Simulation summary

When NaBeBr3 (space group C2/c) is calculated with r2SCAN+rVV10, the εs is 6.
We ran r2SCAN on ZrVO3(PO4) (space group R-3) and found that its εs is 12.
When ordered W0.5Mo0.5O3 (space group Pm) is calculated with r2SCAN+D4, the εs is 19.
We ran r2SCAN+rVV10 on LuAgSe2 (lutetium silver selenide) (space group P-3m1) and found that its εs is 20.
When Cs2SiP2 (space group Ibam) is calculated with r2SCAN+rVV10, the εs is 9.
When Ca4Bi2O (space group I4/mmm) is calculated with r2SCAN, the εs is 34.
We ran r2SCAN on BaH2O4 (space group Pccn) and found that its εs is 9.
We ran r2SCAN on CFLiO3Sr (space group P-6) and found that its εs is 10.
We ran r2SCAN on TlCuSe (thallium copper selenide) (space group P4/nmm) and found that its εs is 36.
When I2SeSn2 (space group R-3m) is calculated with r2SCAN+rVV10, the εs is 94.
When Rb3TaO4 (rubidium tantalum oxide) (space group P-1) is calculated with r2SCAN+rVV10, the εs is 7.
We ran HSE06 on Li2O6TeZr (space group R3) and found that its εs is 20.
When YB3O6 (yttrium metaborate) (space group C2) is calculated with r2SCAN, the εs is 6.
When KCuS (potassium copper sulfide) (space group Pnma) is calculated with r2SCAN, the εs is 6.
We ran r2SCAN+rVV10 on CsKPtP2 (space group Cmcm) and found that its εs is 12.
We ran r2SCAN on ilmenite-type sodium bismuthate(V) and found that its εs is 10.